Simulation summary

Within GGA-PBE, the (0 0 1) rock-salt HfC surface in Fm-3m (film 11.6 angstroms in thickness) is found to have a density of states within about 0.2 eV of the Fermi level of 0.145 states/eV per atom.

Within GGA-PBEsol, the (1 1 0) L21 NbRu2Al surface (film 4.3 angstroms in thickness) is found to have a density of states within about 0.2 eV of the Fermi level of 0.770 states/eV per atom.

the (1 1 0) fcc Rh surface (film 5.3 angstroms in thickness) was studied in LDA, where its density of states within about 0.2 eV of the Fermi level equals 2.315 states/eV per atom.

The (100) surface of BaCoNiAs2 in I-4m2 (5.9 Å film) was studied in GGA-PBEsol, where its density of states within about 0.2 eV of the Fermi level equals 0.595 states/eV per atom.

hcp Al was studied in rSCAN, where its density of states within about 0.2 eV of the Fermi level equals 0.403 states/eV per atom.

the (1 1 0) cubic V-Fe-Co-Al compound VFeCoAl surface in F-43m (film 4.0 angstroms in thickness) was studied in LDA, where its density of states within about 0.2 eV of the Fermi level equals 0.906 states/eV per atom and its largest spin moment on one atom equals 0.001 μB.

Within GGA-PBE, the (0 1 0) orthorhombic CoCuGeSi surface in Pmn21 (film 16.9 angstroms in thickness) is found to have a density of states within about 0.2 eV of the Fermi level of 0.478 states/eV per atom.

Within rev-vdW-DF2, trigonal ZrSeTe in P3m1 is found to have a density of states within about 0.2 eV of the Fermi level of 0.262 states/eV per atom and a mean Fermi velocity of 4.242 10⁵ m/s.